Computed values

PW91 gives trigonal ordered Ge0.375Si0.625 in No. 156 (remark: doubtful: it includes the strain energy of another functional's geometry) a formation enthalpy of 0.0 eV per atom.
r²SCAN gives LiZnSb in P4/nmm a formation enthalpy of -0.4 eV per atom.
PBE predicts that hexagonal ReTe4W in No. 187 (remark: doubtful: it includes the strain energy of another functional's geometry) has a formation enthalpy of 0.1 eV per atom.
PET-OMAD-S (machine-learned potential) predicts that Cd6Hg2S3Se5 in R3m has a formation enthalpy of -0.4 eV per atom.
r²SCAN gives Ag2ClI in R-3m (remark: doubtful: it includes the strain energy of another functional's geometry) a formation enthalpy of -0.5 eV per atom.
PBE predicts that trigonal S6Sn2W in No. 164 (remark: doubtful: it includes the strain energy of another functional's geometry) has a formation enthalpy of -0.3 eV per atom.
PBE predicts that LiSi2 in P-3m1 has a formation enthalpy of 0.1 eV per atom.
LAK gives hexagonal ordered InGa0.5Al0.5Se3 in No. 187 (remark: doubtful: it includes the strain energy of another functional's geometry) a formation enthalpy of -0.6 eV per atom.
AM05 predicts that TaAsO in P21/c has a formation enthalpy of -1.2 eV per atom.
PBE gives tetragonal BiGeSbSe4 in No. 119 a formation enthalpy of -0.2 eV per atom.
RPBE gives RuCoIrPtSi8 in Pmm2 (remark: doubtful: it includes the strain energy of another functional's geometry) a formation enthalpy of -0.4 eV per atom.
PET-MAD-S 1.6 (machine-learned potential) gives rhombohedral CGa2S in No. 160 a formation enthalpy of -0.2 eV per atom.
MACE-MPA-0 (machine-learned potential) predicts that tetragonal CaIn2Si2 in No. 99 has a formation enthalpy of 0.1 eV per atom.
r²SCAN predicts that rhombohedral CuNb in No. 166 (remark: doubtful: it includes the strain energy of another functional's geometry) has a formation enthalpy of 0.3 eV per atom.
LDA predicts that monoclinic ordered InSbSe0.5Te2.5 in No. 8 has a formation enthalpy of -0.1 eV per atom.
PBEsol gives monoclinic FeNi2Pt3 in No. 10 a formation enthalpy of -0.1 eV per atom.
PW91 predicts that tetragonal ordered PbZr0.5Ti0.5O3 in No. 107 (remark: doubtful: it includes the strain energy of another functional's geometry) has a formation enthalpy of -2.4 eV per atom.
PET-OMat-S (machine-learned potential) predicts that orthorhombic AgCu2Pt in No. 25 has a formation enthalpy of 0.0 eV per atom.
rSCAN predicts that hexagonal BaO3Sn in No. 194 (remark: doubtful: it includes the strain energy of another functional's geometry) has a formation enthalpy of -2.3 eV per atom.
PET-OMat-S (machine-learned potential) gives hexagonal N3Nb2V in No. 187 a formation enthalpy of -1.1 eV per atom.
PBE gives Ho3Sc3MnP4 in P63mc a formation enthalpy of -1.0 eV per atom.
PBE predicts that tetragonal ordered In0.75Ga0.25As0.5P0.5 in No. 115 has a formation enthalpy of -0.2 eV per atom.
r²SCAN gives 4H-SZn in No. 186 (P63mc (form 2) before relaxation) a formation enthalpy of -1.0 eV per atom. Measurements on SZn (phase not stated) find a formation enthalpy of -205.3 kJ/mol, or -1.064 eV/atom (298 K).
PBEsol gives monoclinic ordered Hf0.5Zr0.5VO4 in No. 6 a formation enthalpy of -2.9 eV per atom.